Simulation summary

When As4N6O (#58) (on the lattice of P4N6O) is calculated with r2SCAN+D4, the mean electron mass is 0.61 electron masses. We ran optB88-vdW on C16H6S6 (C2/c) and found that its mean electron mass is 3.11 electron masses. We ran rVV10 on Ge20H46N2O2Zn2 (#2) and found that its mean electron mass is 0.80 electron masses. We ran MS2 on InGaZnO4 (R3m) and found that its mean electron mass is 0.19 electron masses. When InGaZnO4 (amorphous) is measured, the electron mass is 0.34 m_e. We ran rVV10 on C4H3N3 (#7) (remark: doubtful) and found that its mean electron mass is 3.20 electron masses. We ran DFT-r2SCAN on BScN2 (#164) and found that its mean electron mass is 0.86 electron masses. We ran DFT-r2SCAN on Ba2La2Cu2Se3S3 (Pm) (+4.5% biaxial strain in the (001) plane) and found that its mean electron mass is 0.66 electron masses. We ran rVV10 on AgH4C2N3O2 (#14) and found that its mean electron mass is 1.55 electron masses. We ran DFT (LDA) on TePCl (#156) and found that its mean electron mass is 0.18 electron masses. We ran DFT-HSE06 on HgPbSTe (#160) and found that its mean electron mass is 0.13 electron masses. We ran HSE03 on wurtzite MgTe (P63mc) (+3.6% shear strain between [1-100] and [11-20]) and found that its mean electron mass is 0.18 electron masses. When 36H-SiC (P3m1) (-2.25% biaxial strain in the (0001) plane, other dimensions held) is calculated with r2SCAN+D3(BJ), the mean electron mass is 0.52 electron masses. As measured, unstrained SiC (phase not stated) has an electron mass of 0.6 m_e.